* H-elimination step cyclo[C(CHCH3)CCHCHCH]* → cyclo[C(CHCH2)CCHCHCH]* + H* on an Ru(10-15) slab: optB88-vdW//rev-vdW-DF2 (remark: the same calculation in rev-vdW-DF2 missed its lab check) activation energy from the adsorbed reactant 0.41 eV
* CCCHCHCC(a) → CCHCHCC(a) + C(a) on the molybdenum (321) surface: rev-vdW-DF2 (remark: this method missed its lab check) activation energy from the adsorbed reactant 0.91 eV
* the reaction N2H4* → 2 NH2* on Rh(211): RPBE//rev-vdW-DF2 activation energy from the adsorbed reactant 0.26 eV, transition-state energy relative to the gas-phase reactant -0.67 eV
* decomposition of chemisorbed or physisorbed RhCl(CO) to surface-bound Rh(CO) and Cl on Al/Rh-terminated RhAl(110): RPBE//rev-vdW-DF2 activation energy from the adsorbed reactant 0.58 eV